When SrMgPaN3 in P2_1/m is calculated with r2SCAN meta-GGA, the volume is 16.8 Å³/atom.
We ran r2SCAN meta-GGA on Ba2Pd5P4 in Fmmm and found that its volume is 20.0 Å³/atom.